Formula  Symmetry  System  expt.  Theory  Remark  Result
Al2Ga2N3P  P3m1, trigonal  (0001) in-plane biaxial strain of +1.6%  -  LAK  -  density of states within about 0.2 eV of the Fermi energy 0.020 states/eV per atom; strain energy E_s 6.561 meV/atom; mean biaxial stress (tension positive) 4.981 GPa
Mg6Au2Pd  P-3m1  -  -  PBEsol  -  density of states within about 0.2 eV of the Fermi energy 0.301 states/eV per atom; Hill-averaged shear modulus G_H 20.45 GPa; Young's modulus (Voigt–Reuss–Hill average) 55.67 GPa; C11 122.8 GPa; C12 62.52 GPa; C13 23.41 GPa
BiTe (bismuth monotelluride)  Fm-3m, cubic  lattice parameters set to InTe values  -  r²SCAN  -  density of states within about 0.2 eV of the Fermi energy 0.671 states/eV per atom; average band velocity magnitude at E_F 13.38 10⁵ m/s
TaPt2  Immm  at 3 GPa  -  r2SCAN-L  -  density of states within about 0.2 eV of the Fermi energy 0.544 states/eV per atom; average band velocity magnitude at E_F 5.855 10⁵ m/s
ordered HgSe0.5Te0.5  Pmmn, orthorhombic  -  -  HSE06  doubtful  density of states within about 0.2 eV of the Fermi energy 0.379 states/eV per atom
Ti-Ir compound TiIr7  Fm-3m, cubic  (001) in-plane biaxial strain of +2%  -  HISS+SOC  -  density of states within about 0.2 eV of the Fermi energy 0.623 states/eV per atom; strain energy E_s 22.29 meV/atom; mean biaxial stress (tension positive) 12.43 GPa
Ru-Rh-Al compound Ru3RhAl4  Pmmm, orthorhombic  -  -  r²SCAN  -  density of states within about 0.2 eV of the Fermi energy 0.631 states/eV per atom
Cu7Te (copper telluride)  Fm-3m, cubic  lattice parameters set to Pd7Te values  -  HSE06  -  density of states within about 0.2 eV of the Fermi energy 0.333 states/eV per atom
GaBNSb  P3m1, trigonal  +3.6% (0001) biaxial strain, out-of-plane dimension fixed  -  LDA  -  density of states within about 0.2 eV of the Fermi energy 0.144 states/eV per atom; strain energy E_s 33.07 meV/atom; mean biaxial stress (tension positive) 9.289 GPa
YCaB2O6  R-3, rhombohedral  -  -  HISS  doubtful: the average over energy may be far from the value at the Fermi level itself, and can even change the other way  density of states within about 0.2 eV of the Fermi energy 0.578 states/eV per atom
BaLaPd2Sb2 (barium lanthanum palladium antimonide)  P-3m1, trigonal  -  -  LDA+U+SOC  -  density of states within about 0.2 eV of the Fermi energy 0.481 states/eV per atom
MoRu  P21/m  -  -  r²SCAN  -  density of states within about 0.2 eV of the Fermi energy 1.008 states/eV per atom; direction-averaged ω_p 7.438 eV; directionally averaged resistivity–mean free path product 5.472 10⁻¹⁶ Ω m²
Hf-V-Ga compound HfVGa  P4/nmm, tetragonal  -  -  PBEsol  -  density of states within about 0.2 eV of the Fermi energy 0.859 states/eV per atom; direction-averaged ω_p 4.371 eV; in-plane Drude plasma frequency 4.872 eV; bare c-axis plasma frequency ω_p,c 3.140 eV; directionally averaged resistivity–mean free path product 10.13 10⁻¹⁶ Ω m²; basal-plane resistivity scaling figure of merit (ρ_0λ) 8.248 10⁻¹⁶ Ω m²
Ta-Mo compound Ta3Mo4  R-3m, rhombohedral  -  -  SCAN  -  density of states within about 0.2 eV of the Fermi energy 0.461 states/eV per atom
ZnAlB4 (zinc aluminum boride)  P6/mmm, hexagonal  lattice parameters set to MgAlB4 values  -  TM  -  density of states within about 0.2 eV of the Fermi energy 0.137 states/eV per atom
Hf-V-W compound HfVW2  F-43m, cubic  -  -  PBEsol  -  density of states within about 0.2 eV of the Fermi energy 1.195 states/eV per atom; average band velocity magnitude at E_F 4.877 10⁵ m/s; Hill-averaged shear modulus G_H 73.56 GPa; Young's modulus (Voigt–Reuss–Hill average) 198.7 GPa; C11 336.7 GPa; C12 164.2 GPa
TaTiC2 (tantalum titanium carbide)  P4/mmm, tetragonal  -  -  PBEsol  -  density of states within about 0.2 eV of the Fermi energy 0.294 states/eV per atom; average band velocity magnitude at E_F 6.891 10⁵ m/s; direction-averaged ω_p 6.232 eV; in-plane Drude plasma frequency 6.224 eV; bare c-axis plasma frequency ω_p,c 6.250 eV; directionally averaged resistivity–mean free path product 9.456 10⁻¹⁶ Ω m²
MoVSi3Ge  Cm, monoclinic  +4.5% (100) biaxial strain, out-of-plane dimension fixed  -  r2SCAN+SOC  -  density of states within about 0.2 eV of the Fermi energy 0.371 states/eV per atom; strain energy E_s 67.85 meV/atom; mean biaxial stress (tension positive) 16.12 GPa
Mn-Co-Sn compound MnCo2Sn  Fm-3m, cubic  -  ordered moment 3.6 μB (L2_1, for Mn)  LDA  -  density of states within about 0.2 eV of the Fermi energy 0.341 states/eV per atom; average band velocity magnitude at E_F 5.057 10⁵ m/s; spin polarization near E_F 69.22 %; largest local magnetic moment (spin contribution) 3.015 μB
Nb-Ni compound Nb3Ni  Pm-3n, cubic  lattice parameters set to Nb3Pt values  -  WC  -  density of states within about 0.2 eV of the Fermi energy 1.209 states/eV per atom; largest local magnetic moment (spin contribution) 0.000 μB
ScNi2P2 (scandium nickel phosphide)  I4/mmm, tetragonal  -  -  PBEsol  -  density of states within about 0.2 eV of the Fermi energy 0.299 states/eV per atom; Hill-averaged shear modulus G_H 84.06 GPa; Young's modulus (Voigt–Reuss–Hill average) 217.3 GPa; C11 284.4 GPa; C12 81.77 GPa; C13 136.5 GPa
W-Ag-Ni compound WAg2Ni  Pmmm, orthorhombic  -  -  r²SCAN  -  density of states within about 0.2 eV of the Fermi energy 0.777 states/eV per atom; average band velocity magnitude at E_F 3.310 10⁵ m/s; direction-averaged ω_p 4.681 eV; directionally averaged resistivity–mean free path product 9.826 10⁻¹⁶ Ω m²
Ga4N2AsSb  P3m1  -  -  TASK  -  density of states within about 0.2 eV of the Fermi energy 0.177 states/eV per atom
Ta5Mo2  R-3m  -  -  optB86b-vdW  -  density of states within about 0.2 eV of the Fermi energy 0.983 states/eV per atom
Cd5Cu  P4/mmm  on the lattice of Au5Cu  -  r2SCAN+D4+SOC  -  density of states within about 0.2 eV of the Fermi energy 0.281 states/eV per atom
Li2BaBiP  I4mm  -  -  LDA  -  density of states within about 0.2 eV of the Fermi energy 0.197 states/eV per atom
Ru3Al5  Amm2  on the lattice of Ag3Al5  -  AM05  -  density of states within about 0.2 eV of the Fermi energy 0.767 states/eV per atom
In3Al2P4Sb  R3m  +4.5% biaxial strain in the (0001) plane, other dimensions held  -  r2SCAN+rVV10  -  density of states within about 0.2 eV of the Fermi energy 0.022 states/eV per atom; strain energy E_s 47.07 meV/atom; mean biaxial stress (tension positive) 6.068 GPa
Hf2Mo  I4/mmm  -  -  r2SCAN+SOC  -  density of states within about 0.2 eV of the Fermi energy 1.291 states/eV per atom
Hf3S2Se2Te2  P3m1  -1.5% biaxial strain in the (0001) plane  -  rev-vdW-DF2  -  density of states within about 0.2 eV of the Fermi energy 0.234 states/eV per atom
C15 Co2Nb  Fd-3m, cubic  -  -  BLYP  -  density of states within about 0.2 eV of the Fermi energy 1.750 states/eV per atom
CaCoMnGe2  I-4m2  +1.5% biaxial strain in the (001) plane  -  LDA  -  density of states within about 0.2 eV of the Fermi energy 0.717 states/eV per atom; spin polarization near E_F -42.67 %; largest local magnetic moment (spin contribution) 2.142 μB